Calculated properties

Compound; Symmetry; Case; Functional; Remark; Total magnetic moment per atom [μB per atom]
CdI2-type VBr2; P-3m1; -; r2SCAN+D3(BJ)+SOC; not the ground state; 1.00
Dy₂Pd₂Cd; P4/mbm; -; r²SCAN; doubtful: the cell isn't fully relaxed; 1.94
WCoPt (010) surface; Imm2; 9.2 Å slab; LDA+SOC; -; 0.19
FeCoPt₆Cu₈; P1̄; -; r2SCAN+rVV10; -; 0.34
Ni2AuIn; I-4m2; (100) surface, 3.8 Å film; HSE06; -; 0.41
MnAlSi; P4/nmm; -; v2-sregTM; -; 0.57
VNbO₄ (010) surface; Pbcn; 5.7 Å slab; PBEsol; -; 0.32
TiInAl₂N₄; Pm; -; HSE06; -; 0.11
MnIr₃ (111) surface; Pm3̄m; 6.5 Å slab; HSE06; -; 0.86
In2MnTeO8; Cmmm; (010) surface, 10.4 Å film; PBEsol; -; 0.25
CsRbCdNiF6; F-43m; -; HSE06; not the ground state; 0.20
BaMn2Ge2; I4/mmm; (100) surface, 8.1 Å film; SOGGA; -; 0.86
O'3-NaNiO2; C2/m; (100) surface, 5.0 Å film; r²SCAN; -; 0.25
Co₂Ni₂InSb (112̄0) surface; P6̄m2; 6.4 Å slab; HSE06; not the ground state; 0.74
YScMn2CSi2; Cm; -; r²SCAN; -; 0.46
PuI₃; Cmcm; 2D sheet, thickness 1 layer; rVV10; -; 1.25